DFT results

gas-phase protolysis TiCpCl3 + N2H4 → Ti(NH2NH)Cl3 + CpH by ωB97X-D3(BJ) => Ti-N distance (new bond in the first product) 1.83 Å, Ti-N Mayer bond order (new bond in the first product) 1.48, Hirshfeld charge on the Ti in the first product 0.42 e, H-C distance (new bond in the second product) 1.11 Å, H-C Mayer bond order (new bond in the second product) 0.92
MFM capacitor at V = 0 (film: Pca21 HfO₂ (001), both electrodes: VN (111) with N termination), 8 cation planes thick, rock-salt VN strained to fit the film, abrupt single-domain model, polarization counted from cubic fluorite by LDA on r²SCAN+rVV10 geometries (remark: the same calculation in HSE06 missed its lab check; an electrode reconstructed) => hole barrier (interface that the polarization points toward) 0.49 eV
one F atom replacing one O atom in amorphous In-Zn oxide (In:Zn atomic ratio 1:5) by HISS (remark: a learned potential made the glass; not checked against measurements; the sites that gave a value needn't be typical) => standard deviation over sites of the reaction energy of filling the O vacancy (from ½F2, charge 0 when empty and +1 when filled, Fermi level at the conduction band minimum) 0.41 eV
amorphous In-Ga-Zn oxide (In:Ga:Zn = 2:1:2), O atom (bonded to 2 In, 1 Ga and 1 Zn; 2.91 Å from the defect) at interstitial H (charge +1; as a hydroxyl; nearest metals Zn at 2.5 Å, In at 2.6 Å, In at 2.7 Å, Zn at 2.9 Å and In at 3.1 Å) by LAK on r²SCAN geometries (remark: such values missed their lab check; a learned potential made the glass) => quadrupole coupling C_Q of ¹⁷O -2.69 MHz
monoclinic gallium sesquioxide, Be–Ti complex (Be_Ga–Ti_Ga), charge +1, spin 1/2, on the Ga site with 4 O at a mean 1.84 Å and the Ga site with 6 O at a mean 2.00 Å, about Cs symmetry, nucleus: Ga with 6 O at 1.94 to 2.10 Å, 4.18 Å from the atom with the most spin, mean of 2 alike by r²SCAN on HSE06 geometries => quadrupole coupling eQVzz/h of ⁶⁹Ga 8.69 MHz, net spin on the atom (in its Voronoi cell) 0.000 electrons
densified SiO₂ glass, reaction Si-O + NH3 → Si-NH2 + H-O of one molecule with one Si-O bond, at one 1.65 Å bond picked for a low transition state, with the attacked Si bonded to 4 O, and the leaving O to 2 Si at an angle of 123° to the bond by PBE0-D3(BJ) on r²SCAN+rVV10 geometries (remark: the same calculation in r2SCAN+rVV10 missed its lab check on reaction energies; the glass is a bond-switching model) => reaction energy (from the free gas and the empty glass, negative if favourable) -0.26 eV
second transition state in the aqueous oxidation of the Si-Si bond of SiF3-SiH2PH2 (a cluster model of phosphorus-doped silicon) by peracetic acid, 3 further explicit waters, etchant at 1 mol/L, multistep oxidation; at this point: 2 Si-O bonds form, Si-Si breaks and O-O breaks by B3LYP-D4/C-PCM => Si-Si distance (bond to the leaving group) 2.435 Å, magnitude of the imaginary frequency 468 cm-1, Si-O distance (forming bond) 2.807 Å, angle between the forming bond and the bond to the leaving group 106 degrees
freestanding Hf₀.₅Zr₀.₅O₂ membrane with (101) faces and 8 cation layers, derived from the polar oIII polymorph (Pca2_1), polar axis c, Hf and Zr in alternate planes, with 1 × (3 O replaced by 2 N) on each face per 37 Å² cell, faces named by its polarization as cut by r²SCAN+rVV10 (remark: not checked against measurements; the film left that phase as it relaxed, and what it became depends on the search) => excess energy per surface area (mean of both faces, relative to the crystal and free NH3 and H2O at 0 K) 4.038 J/m², energy relative to the bulk monoclinic (P21/c) phase and free NH3 and H2O at 0 K 1198.2 meV per cation, vacuum level at the polarization's positive face minus that at its negative face 0.07 eV
amorphous InGaZnO_x (In/Ga/Zn molar ratio 1/3/6), O atom (bonded to 1 Ga and 2 Zn; 3.65 Å from the defect) at interstitial H (charge -1; as a hydroxyl; nearest metals Zn at 2.3 Å, Zn at 2.5 Å, Ga at 2.6 Å, Ga at 2.6 Å and Zn at 2.7 Å) by r2SCAN (remark: such values missed their lab check; a learned potential made the glass; it may ionize in a larger cell; metals trap two of the electrons, and in HSE06 such forms are almost never as stable as charge +1) => quadrupole coupling C_Q of ¹⁷O 4.75 MHz, field-gradient asymmetry η 0.38
the aqueous cleavage of the Si-Br bond of Si(SiH3)3-Br (a cluster model of silicon after a halogen's etch) by water, 4 further explicit waters, in pure water, an alternative to the lowest path found, direct path with no adduct by LC-ωPBE-D3(BJ)/SMD//B3LYP-D4 (remark: this method missed its lab check; rough, as a constrained structure stands in for a saddle) => Gibbs energy barrier at 25 °C (largest rise from the reactants or any minimum reached first) 37.3 kJ/mol
(101̄4) facet of MnCl₂, reaction Mn(NMe2)* + Cl* + HNMe2(g) → Mn(NMe2)2* + HCl(g) at a top Mn atom (originally bonded to 5 Cl), 1.58 nm² cell by r²SCAN+rVV10 (remark: not checked against measurements) => reaction energy of the ligand's uptake 1.19 eV
rutile tin(IV) oxide [P4₂/mnm], Sb–vacancy complex (Sb_Sn–V_O), in its lowest form at each charge by DD-r²SCAN (remark: the pair may not be bound; not checked against measurements) => relaxation volume (charge +3, Fermi level at the valence band top) 0.4 Å³, relaxation volume (charge +3, Fermi level at the conduction band bottom) 26.2 Å³, slope of the formation energy with tensile biaxial strain in the (001) plane (charge +3, Fermi level at the valence band top) 36 meV/%, slope of the formation energy with tensile strain under uniaxial stress along [100] (charge +3, Fermi level at the valence band top) 7 meV/%
O vacancy near the interface of HfO2/SiO2 on Si(001) (model 2), 2.8 Å into the amorphous SiO2 from interface 3, the second interface of SiO2 with HfO2, at a site bonded to 2 Si, Fermi level at the VBM of Si, against O2 molecules by HSE06 (remark: one site in one model; the carrier is trapped on other atoms nearby; its rebonding leaves an atom further out short of a bond; the defect moves or rebonds away from this site; not converged with the cell's size; not checked against measurements) => formation energy (charge +1) 7.43 eV
step CH₃OH* + I* → CH₃O* + HI* on Mo(321) with a preadsorbed I coverage of 5.4 nm⁻², 1.11 nm² cell by r²SCAN+rVV10//rev-vdW-DF2 (remark: the same calculation in rev-vdW-DF2 missed its lab check on clean surfaces' barriers; it binds differently on the clean surface) => energy of the transition state less that on the clean surface, both relative to the gas 1.60 eV
one Se atom on free-standing monolayer h-BN with a four-atom hole (one B and its three neighbours) by rev-vdW-DF2 on r²SCAN+rVV10 geometries (remark: r2SCAN+rVV10 missed the one such barrier measured; bonds of the sheet break open; partly strain, at r2SCAN+rVV10's lattice constant) => energy relative to the free atom (at the transition state for passing through) -3.07 eV, energy relative to an adatom on the pristine sheet (at the transition state for passing through) -2.41 eV
amorphous GaZnO_x (Ga/Zn = 2/1), Ga atom (bonded to 4 O; 2.92 Å from the defect) at interstitial H (charge -1; as a hydroxyl; nearest metals Ga at 2.2 Å, Ga at 2.2 Å, Zn at 2.4 Å, Ga at 2.9 Å and Ga at 3.1 Å) by r2SCAN (remark: such values missed their lab check; a learned potential made the glass; metals trap two of the electrons) => quadrupole coupling C_Q of ⁷¹Ga -15.9 MHz, field-gradient asymmetry η 0.48
reaction AlH3(N(CH3)3)* → AlH2(N(CH3)3)* + H* on Al-terminated RuAl(100) precovered with 3.1 (Cp) per nm², 1.61 nm² cell by harmonic transition-state theory on RPBE//rev-vdW-DF2 (remark: may be too fast, as any rise to the separated fragments isn't counted) => log10 of the reaction probability per collision from the gas (300 °C, if the layer doesn't block it) -17.1
hydroxylated α-Al2O3(0001), with 15.3 bridging OH per nm², C atom (bonded to 3 H and N; one of 6 alike) of intact adsorbed In(NMe2)3, coverage 0.73 per nm² by r²SCAN on r²SCAN+rVV10 geometries => Bader charge of C (ground state) 0.37 e, Bader charge of C (with the core hole, counting its charge) -0.77 e, adsorbate's gain of Bader electrons with the core hole (which overstates the charge transfer) 0.10, range of the initial-state C 1s shifts over the like atoms (highest less lowest) 0.21 eV
Si(110):F with one F per top Si, etch step Br(g) → Br (on the site's own Si), with the surface's Si-Si parted (the first reaction of Br• near the Si-Si chain bond of (*Si)(*SiF)SiF2; once the site has reacted with 1 F2), 1.25 nm² cell by HSE06-D3(BJ)//r²SCAN+rVV10 with a ωB97M-V cluster correction (remark: not checked against measurements; without the halogen atom's spin-orbit coupling) => reaction energy (from the separated reactants to the product) -1.57 eV
In on C(111) diamond fully capped with H (one per top C atom), single-adatom limit by rev-vdW-DF2 (remark: the same calculation in r2SCAN+rVV10 missed its lab check on metal adatoms) => adsorption energy from the free atom (negative if bound) -0.285 eV
SiH₄* → SiH₃* + H* on F-precovered, Si-terminated tetragonal MoSi₂(112) (9.7 F/nm²), 1.24 nm² cell by harmonic transition-state theory on optB88-vdW//rev-vdW-DF2 (remark: the same calculation in rev-vdW-DF2 missed its lab check on clean surfaces' barriers; the barrier may be too high, as the path starts above the reactants' lowest state; the surface itself rearranges; the layer rearranges into a higher form than its reference, and a lower one may exist; may include a further rebuilding of the surface) => log10 of the reaction probability per collision from the gas (300 °C, if the layer doesn't block it) -8.2
bare β-Si₃N₄ (101̄0) surface, surface Si atom (bonded to 3 N, and to N of the adsorbate; 0.4 Å above the adsorbate-free surface's top heavy atom; one of 2 alike) beside intact adsorbed Hf(NMe2)4, coverage 0.76 per nm² by r²SCAN+rVV10 (remark: at best metastable, as a reacted form is lower; a bond of the surface opens) => shortest bond length Si-N 1.67 Å, longest bond length Si-N 1.75 Å, bond length Si-N (to the adsorbate) 1.85 Å
BN [F-43m], C on N's site next to a vacancy of N, in the lowest form on its migration path by r2SCAN (remark: not checked against measurements) => relaxation volume (charge 0) 0.9 Å³
TiN [Fm-3m], cleavage through a sheet of Ru on Ti sites in the (100) plane, 2.79 Ru per nm² or 1 per 4 primitive cells of the plane, neutral cell, cut between atomic planes 2.12 Å apart, with Ti and N outermost on both sides by r2SCAN => rigid separation energy (at a rigid opening of 2.2 Å) 3.040 J/m², rigid separation energy (rigidly separated, far apart) 3.300 J/m²